DFT results

Mo2GaC MAX phase, point defect Bi_Mo, 1 in every 16 substituted | PBEsol+DMFT | maximum PM-phase persistent d-shell moment 0.142 μB | maximum short-time (τ = 0) d-shell moment 1.762 μB
Sc4SbS2 (space group Cmcm) | r²SCAN | mean atomic volume 20.4 A^3/atom
Ti4Mo3 (space group Cm, monoclinic), (010) surface plane, 7.9-Å-thick slab | r2SCAN+SOC | work function Φ 3.49 eV
AgInTe2 (space group I-42d, tetragonal), point defect Mo_Ag, 10% Mo-doped | HISS (remark: doubtful: the run may have ended in a false, metastable or unconverged electronic or spin state) | calculated largest energy gap near the Fermi level 0.935 eV | total spin moment ms of the cell 1 μB | largest local spin magnetic moment μ_spin 0.049 μB [experiment: undoped AgInTe2 (chalcopyrite, I-42d): band gap 0.96 eV]
LaNiRhSn2 (space group P4/nmm, tetragonal) | r2SCAN+rVV10 | heat of formation -0.74 eV per atom
IrGeSe (space group P21) | rev-vdW-DF2 (remark: doubtful) | mh* (harmonic average over directions) 0.691 m_e
SrCa2Te3 (space group Immm, orthorhombic) | HSE | mean atomic volume 34.1 A^3/atom
SrAgAl2Si (space group Imm2), (100) surface, 6.3 Å film | GGA-PBEsol (remark: doubtful) | N(E) within ~0.2 eV of EF 0.615 states/eV per atom
SnZrO3 (space group R-3, rhombohedral), 2D form, 3 ML | r2SCAN+rVV10 (remark: doubtful: the cell may not be fully relaxed) | thickness between the outermost atoms 17.83 angstrom | average layer spacing d_avg 6.724 angstrom
SnSi3C (space group Imm2), Ge substituting for C (next to 4 Sn), 1 in 10 | HISS | N(E) within ~0.4 eV of EF 0.021 states/eV per atom
Pd2CuSn (space group Fm-3m, cubic) | r²SCAN | N(E) within ~0.4 eV of EF 0.393 states/eV per atom
Nb7B6S (space group P-1, triclinic), dopants on mutually distant sites | HSE (remark: doubtful: it includes the strain energy of another functional's geometry) | pairwise interaction energy ΔE_int (positive = repulsive) 0.133 eV